Calculated properties

| Crystal | Symmetry | Case | Functional | Computed widest DOS gap near the Fermi level E<sub>F</sub> [eV] | Computed HOMO-LUMO energy gap ΔE<sub>HL</sub> [eV] |
|---|---|---|---|---|---|
| MgZnCo<sub>4</sub>S<sub>8</sub> | F-43m | neutral Cu at an interstitial site, 28-atom cell | HSE06 hybrid DFT | 0.849 | 0.000 |